When ZrAgGe (space group P4/nmm) is calculated with r2SCAN, the formation energy per atom is -0.5 eV/atom.

When As1 Mn1 Na1 (space group P4/nmm) is calculated with rev-vdW-DF2 (remark: not the ground state), the magnetization M is 0.5 μB/atom.

When Hf1 N8 Si5 (space group F-43m) is calculated with GFN1-xTB (tight binding) (remark: without LO-TO splitting), the highest Γ-point phonon frequency is 889 cm⁻¹.

When Al4 Rh2 Ru1 (space group R3m) is calculated with PBEsol, the mean atomic volume is 14 Å³/atom.

When Al2 Fe1 Rh1 (space group P4/mmm) (constrained to the FeCoAl2 lattice) is calculated with HSE06, the D(E) averaged from about 0.2 eV below to about 0.2 eV above E_F is 0.253 states/eV per atom, the degree of spin polarisation around E_F is -28.05 % and the largest on-site spin moment is 0.232 Bohr magnetons.

We ran r2SCAN on W3NbS6Te2 (space group Imm2) (on the lattice of W3VS6Te2) and found that its D(E) averaged from about 0.4 eV below to about 0.4 eV above E_F is 0.282 states/eV per atom.

We ran PBEsol on BaSrAu2S2F2 (space group P4mm) and found that its mean atomic volume is 19 Å³/atom.

When Cd3 Hg3 Se5 Te1 (space group C2/m) is calculated with r2SCAN, the formation energy per atom is -0.3 eV/atom.

We ran rVV10 on C6H8Cl4Hg2N2 (space group P-1) and found that its formation energy per atom is -0.3 eV/atom.

When Se1 Ta2 (space group P4/nmm) (ε_biax = -2% in the (001) plane) is calculated with rVV10, the D(E) averaged from about 0.2 eV below to about 0.2 eV above E_F is 0.762 states/eV per atom and the mean in-plane stress σ_∥ (positive = tensile) is -5.744 GPa.

When ordered Sb0.5P0.5As2Al2 (space group R3m) is calculated with LDA, the mean atomic volume is 24 Å³/atom.

When ordered AgSnSi0.5Ge0.5Se4 (space group C2) (ε_biax = -1% in the (010) plane) is calculated with r2SCAN, the longest Ge–X distance (X = first-shell neighbor) is 2.374 Å and the lattice strain perpendicular to the (010) planes is 1.419 %.